Simulation summary

YSc4N5 (R-3m), +2% uniaxial strain along [1-100]; MACE-MPA-0 (machine-learned potential); energy relative to the unstrained cell: 5.223 meV/atom; uniaxial stress, positive in tension: 6.857 GPa
ordered Ta2In0.5Ga0.5 (C2/m), (001) biaxial strain, ε∥ = +2%, ε⊥ = 0; CHGNet 0.3.0 (machine-learned potential) (remark: doubtful: it relaxed to a cell whose proportions differ from the given one's by over 8%); energy relative to the unstrained cell: 14.93 meV/atom; mean in-plane stress, positive in tension: 6.291 GPa
Pb7S3SeTe3 (R3m), -4.5% biaxial strain in the (10-10) plane, other dimensions held; DFT-PBEsol; energy relative to the unstrained cell: 50.80 meV/atom; mean in-plane stress, positive in tension: -6.818 GPa
PbGe3Si14C2 (Pm), (100) plane strained biaxially by -1%; DFT (r2SCAN); energy relative to the unstrained cell: 2.489 meV/atom; mean in-plane stress, positive in tension: -2.080 GPa
NiPdZn10 (Imm2), under uniaxial strain of +1.5% in the [010] direction; MACE-MPA-0 (machine-learned potential); energy relative to the unstrained cell: 0.938 meV/atom; uniaxial stress, positive in tension: 1.402 GPa
TaP (I41md), under uniaxial strain of +1% in the [001] direction; DFT (r2SCAN); energy relative to the unstrained cell: 1.016 meV/atom; uniaxial stress, positive in tension: 2.281 GPa
Ti4GeC2P (P-6m2), under uniaxial strain of +0.5% in the [11-20] direction; PET-MAD-S 1.6 (machine-learned potential); energy relative to the unstrained cell: 0.199 meV/atom; uniaxial stress, positive in tension: 1.058 GPa
cubic SrTiO3 (Pm-3m), (111) plane strained biaxially by +1.2%; rigid-ion Morse (force field); energy relative to the unstrained cell: 3.988 meV/atom; mean in-plane stress, positive in tension: 4.319 GPa
Ga3Al5As8 (Cm), +1.5% uniaxial strain along [001]; DFT-PBEsol; energy relative to the unstrained cell: 1.683 meV/atom; uniaxial stress, positive in tension: 1.604 GPa
Pd5Ag2Te (I4mm), under uniaxial strain of +1.2% in the [001] direction; SevenNet-0 (machine-learned potential); energy relative to the unstrained cell: 0.432 meV/atom; uniaxial stress, positive in tension: 0.674 GPa
Mo4W5 (C2/m), (001) plane strained biaxially by -1%; EAM (force field); energy relative to the unstrained cell: 5.246 meV/atom; mean in-plane stress, positive in tension: -5.340 GPa
GaVO4 (Cmcm), +1.5% uniaxial strain along [100]; DFT-PBEsol; energy relative to the unstrained cell: 1.504 meV/atom; uniaxial stress, positive in tension: 2.904 GPa
Sr4Ca2SnGeSe8 (C2/m), +2.4% shear strain between [001] and [010]; MACE-MPA-0 (machine-learned potential); energy relative to the unstrained cell: 2.251 meV/atom; shear stress: 1.046 GPa
B6NP5 (Pmm2), (001) plane strained biaxially by +3%; PET-MAD-S 1.6 (machine-learned potential); energy relative to the unstrained cell: 22.92 meV/atom; mean in-plane stress, positive in tension: 10.95 GPa
Rb2Al2PbSn (P4mm), +2.25% shear strain between [110] and [001]; vdW-DF-C09; energy relative to the unstrained cell: 0.442 meV/atom; shear stress: 0.198 GPa
Sr4PdAu3 (Pmm2), +1.5% uniaxial strain along [001], other dimensions held; DFT-PBEsol; energy relative to the unstrained cell: 1.240 meV/atom; uniaxial stress, positive in tension: 0.997 GPa